| formula | space group | system | functional | remark | net magnetic moment [μB per atom] |
|---|---|---|---|---|---|
| CuCo2As2O8(0 0 1) surface | P-1 | 18.7-Å-thick slab | DFT (PBEsol) | - | 0.54 |
| CoNiCu(1 0 0) surface | P4/nmm | 4.9-Å-thick slab | DFT-LDA | - | 0.75 |
| Co2PdNi3 | C2/m | - | HSE06 hybrid DFT | - | 1.12 |
| Rh2CoAl | Fm-3m | - | OFR2 | - | 0.72 |
| NaOsF6 | C2 | - | optPBE-vdW | - | 0.38 |
| CaCoPdGe2(1 0 0) surface | I-4m2 | 6.1-Å-thick slab | DFT (PBEsol) | doubtful | 0.04 |
| Co3Pd(10-10) surface | P6_3/mmc | 8.9-Å-thick slab | DFT (PBEsol) | - | 1.45 |
| Ba3MnSb2O6(10-10) surface | P-3m1 | 5.0-Å-thick slab | HSE06 hybrid DFT | - | 0.25 |
| MnIrCoAl(1 1 0) surface | F-43m | 4.1-Å-thick slab | HSE06 hybrid DFT | doubtful | 1.61 |
| copper niobate(1 0 0) surface | P-1 | 10.9-Å-thick slab | HLE16 | not the ground state | 0.11 |
| Co2PtNi8(1 0 0) surface | C2/m | 6.1-Å-thick slab | r2SCAN meta-GGA | - | 0.97 |
| TlMnSbI6(11-20) surface | P312 | 3.8-Å-thick slab | HISS | - | 0.56 |
| FeIr2(1 0 0) surface | C2/m | 4.7-Å-thick slab | HSE06 hybrid DFT | not the ground state | 1.35 |
| V2MoFe | Pmma | - | DFT (PBEsol) | - | 0.07 |
| Mn2AlSi(1 0 0) surface | I4/mmm | 7.5-Å-thick slab | SOGGA | - | 1.36 |
| Sr2CoPtO6 | - | (100) surface slab, slab thickness of about 8 Å | DFT-LDA | - | 0.32 |
| VCu5 | P2/m | - | DFT (PBEsol) | - | 0.36 |
| SrMgZn | - | (001) film, about 8 Å thick (on the ordered crystal's own axes), with Eu for the outermost Sr | DFT-LDA | - | 2.37 |
| TaNb2W2Mo | - | (100) film, about 10 Å thick (on the ordered crystal's own axes), with Co for the outermost Mo | HSE06 hybrid DFT | - | 0.14 |
| YFeGe2 | R-3m | (11-20) surface, 6.0 Å film | HSE06 hybrid DFT | not the ground state | 0.60 |
| Rb2CdNiF6 | Fm-3m | - | DFT (PBEsol) | not the ground state | 0.20 |
| Ba2CaFeO6 | Fm-3m | (110) surface, 8.7 Å film | HSE06 hybrid DFT | - | 0.40 |
| CoAg2Cu2 | I4/mmm | (101) surface, 8.1 Å film | GAM | - | 0.36 |
| FeMoO4Cl | P4/nmm | - | rev-vdW-DF2 | not the ground state | 0.71 |
| Mn2ZrWO8 | Cmmm | - | r²SCAN+rVV10 | not the ground state | 0.67 |
| HfVAu4 | P4/mmm | - | DFT-LDA | - | 0.27 |
| WCoPt(0 1 0) surface | Imm2 | 9.2-Å-thick slab | DFT (PBEsol) | - | 0.19 |
| VCrFe2(1 1 0) surface | F-43m | 6.0-Å-thick slab | r2SCAN meta-GGA | doubtful | 1.14 |
| Zr3US4Se4 | Pm | - | HSE06 hybrid DFT | - | 0.17 |
| K2MnHgCl6(1 1 0) surface | P-1 | 7.2-Å-thick slab | DFT (PBEsol) | not the ground state | 0.50 |
| CrIr2Rh | I-4m2 | (100) surface, 3.8 Å film | r²SCAN+rVV10 | doubtful | 0.68 |
| FeCuO3(0001) surface | R-3 | 18.2-Å-thick slab | r2SCAN meta-GGA | not the ground state | 0.60 |